Simulation summary

BaYPd$_{2}$ (Pmmn, no. 59) was studied in DFT (r2SCAN), where its ΔE$_{f}$ equals -0.71 eV atom⁻¹. Hf$_{2}$SnO$_{6}$ (Pbcn, no. 60) was studied in DFT (r2SCAN), where its ΔE$_{f}$ equals -3.12 eV atom⁻¹. Ti2Ru4AlSi (P4/mmm) was studied in DFT (r2SCAN), where its ΔE$_{f}$ equals -0.91 eV atom⁻¹. MnAg$_{3}$Sn$_{4}$ (P$\bar{3}$m1, no. 164) was studied in DFT (r2SCAN), where its ΔE$_{f}$ equals 0.08 eV atom⁻¹. ordered GeSe$_{0.75}$S$_{0.25}$ (R3m, no. 160) was studied in r2SCAN+rVV10, where its ΔE$_{f}$ equals -0.19 eV atom⁻¹. Sc$_{12}$AlSe$_{16}$ (P2/m, no. 10) was studied in DFT (r2SCAN), where its ΔE$_{f}$ equals -1.83 eV atom⁻¹. CoBi$_{3}$ (P2$_{1}$/c, no. 14) was studied in DFT (r2SCAN), where its ΔE$_{f}$ equals 0.15 eV atom⁻¹. YNi$_{4}$Ge (P6$_{2}$22, no. 180) was studied in DFT (r2SCAN), where its ΔE$_{f}$ equals -0.46 eV atom⁻¹. Within DFT (r2SCAN), ordered Rb$_{0.5}$Na$_{0.5}$TaO$_{3}$ (P4/mmm, no. 123) is found to have a ΔE$_{f}$ of -2.85 eV atom⁻¹. Within hybrid DFT (HSE06), K$_{2}$CuSb (Cmcm, no. 63) is found to have a ΔE$_{f}$ of -0.41 eV atom⁻¹. ScHf4N5 (I4/m) was studied in DFT (r2SCAN), where its ΔE$_{f}$ equals -1.99 eV atom⁻¹. Within r2SCAN+rVV10, Sc$_{2}$In$_{2}$C (P$\bar{3}$m1, no. 164) is found to have a ΔE$_{f}$ of -0.60 eV atom⁻¹. Within r2SCAN+U, Bi7Ni4AsO24 (P2/c) is found to have a ΔE$_{f}$ of -1.09 eV atom⁻¹. Within DFT (r2SCAN), FePd3In (Cmmm) is found to have a ΔE$_{f}$ of -0.36 eV atom⁻¹. Within DFT (r2SCAN), CoPt$_{2}$Cu (P4/mmm, no. 123) is found to have a ΔE$_{f}$ of -0.17 eV atom⁻¹. Within DFT (r2SCAN), ordered Mg$_{0.5}$Zn$_{0.5}$Pd (I4/mmm, no. 139) is found to have a ΔE$_{f}$ of -0.67 eV atom⁻¹. Mn$_{3}$Fe$_{2}$Si$_{3}$ (P6$_{3}$/mcm, no. 193) was studied in DFT (r2SCAN), where its ΔE$_{f}$ equals -0.36 eV atom⁻¹. Within DFT (r2SCAN), Tc$_{3}$Co (R$\bar{3}$m, no. 166) is found to have a ΔE$_{f}$ of 0.03 eV atom⁻¹. Within DFT (r2SCAN), LiBeSnPN$_{4}$ (Pc, no. 7) is found to have a ΔE$_{f}$ of -0.73 eV atom⁻¹. Within DFT-PBEsol, Ba$_{5}$Zr$_{4}$O$_{12}$ (I4/mmm, no. 139) is found to have a ΔE$_{f}$ of -3.17 eV atom⁻¹. Within DFT (r2SCAN), ordered Mg$_{0.2}$Zn$_{0.8}$Co$_{2}$Si (P4/m, no. 83) is found to have a ΔE$_{f}$ of -0.26 eV atom⁻¹. Within r2SCANh, Zn$_{16}$Si$_{16}$PN$_{31}$ (P1, no. 1) is found to have a ΔE$_{f}$ of -0.94 eV atom⁻¹. Within r2SCAN+rVV10, Al2SbAs (P3m1) is found to have a ΔE$_{f}$ of -0.37 eV atom⁻¹. Within DFT (r2SCAN), HfTi$_{2}$AlC$_{2}$ (P6$_{3}$/mmc, no. 194) is found to have a ΔE$_{f}$ of -0.88 eV atom⁻¹. Within hybrid DFT (HSE06), Ga$_{4}$Al$_{2}$O$_{9}$ (C2/m, no. 12) is found to have a ΔE$_{f}$ of -2.35 eV atom⁻¹. MgZr$_{4}$Pt$_{4}$Au$_{2}$Pb$_{4}$Sn (I$\bar{4}$, no. 82) was studied in r2SCAN+rVV10, where its ΔE$_{f}$ equals -0.65 eV atom⁻¹. Mg10In2O13 (P-1) (no spin) was studied in DFT (r2SCAN), where its ΔE$_{f}$ equals -2.69 eV atom⁻¹. Within DFT (r2SCAN), HfHg (P4/nmm, no. 129) is found to have a ΔE$_{f}$ of -0.08 eV atom⁻¹. LaWSbO$_{6}$ (Pca2$_{1}$, no. 29) was studied in DFT (r2SCAN), where its ΔE$_{f}$ equals -2.50 eV atom⁻¹. Cs2Ni33Ge15 (P4/mmm) was studied in r2SCAN+rVV10, where its ΔE$_{f}$ equals -0.21 eV atom⁻¹. Within DFT (r2SCAN), ordered CoGe$_{0.5}$Si$_{0.5}$ (P2$_{1}$, no. 4) is found to have a ΔE$_{f}$ of -0.22 eV atom⁻¹. Cu$_{9}$Mg$_{2}$InSn$_{4}$Te$_{16}$ (P$\bar{4}$, no. 81) was studied in DFT (r2SCAN), where its ΔE$_{f}$ equals -0.29 eV atom⁻¹.